First-principles data

Ga2Al5P7 (R3m) / PBEsol / elastic constant C13: 45.30 GPa / elastic constant C33: 168.5 GPa / elastic constant C44: 41.93 GPa / Poisson's ratio (Hill average): 0.267 / Vickers hardness (empirical estimate): 7.188 GPa / longitudinal speed of sound in a polycrystal: 7.237 km/s
TiPtNi2 (P4/mmm) / HSE06 / elastic constant C13: 171.9 GPa / elastic constant C33: 327.9 GPa / elastic constant C44: 146.0 GPa / Poisson's ratio (Hill average): 0.287 / longitudinal speed of sound in a polycrystal: 5.665 km/s / transverse speed of sound in a polycrystal: 3.096 km/s
ScAgGa (P-6m2) / HSE06 / elastic constant C13: 51.75 GPa / elastic constant C33: 119.5 GPa / elastic constant C44: 45.21 GPa / Poisson's ratio (Hill average): 0.259 / longitudinal speed of sound in a polycrystal: 4.885 km/s / transverse speed of sound in a polycrystal: 2.785 km/s
AlPS4 (I-4) / rev-vdW-DF2 / elastic constant C13: 28.00 GPa / elastic constant C33: 46.81 GPa / elastic constant C44: 32.16 GPa / Poisson's ratio (Hill average): 0.237 / longitudinal speed of sound in a polycrystal: 4.757 km/s / transverse speed of sound in a polycrystal: 2.794 km/s
Cd6BeS7 (R3m) / r2SCAN / elastic constant C13: 46.82 GPa / elastic constant C33: 115.0 GPa / elastic constant C44: 15.01 GPa / Poisson's ratio (Hill average): 0.410 / longitudinal speed of sound in a polycrystal: 4.167 km/s / transverse speed of sound in a polycrystal: 1.630 km/s
CsNaLi2Se2 (P4mm) / PBEsol / elastic constant C13: 13.64 GPa / elastic constant C33: 30.16 GPa / elastic constant C44: 4.14 GPa / Poisson's ratio (Hill average): 0.306 / longitudinal speed of sound in a polycrystal: 3.073 km/s / transverse speed of sound in a polycrystal: 1.626 km/s
PtCuAgZn (P4mm) / HSE06 / elastic constant C13: 118.0 GPa / elastic constant C33: 136.1 GPa / elastic constant C44: 76.39 GPa / Poisson's ratio (Hill average): 0.343 / longitudinal speed of sound in a polycrystal: 3.925 km/s / transverse speed of sound in a polycrystal: 1.917 km/s
CdGaPSe (R3m) / PBEsol / elastic constant C13: 41.64 GPa / elastic constant C33: 137.6 GPa / elastic constant C44: 25.29 GPa / Poisson's ratio (Hill average): 0.303 / longitudinal speed of sound in a polycrystal: 4.532 km/s / transverse speed of sound in a polycrystal: 2.408 km/s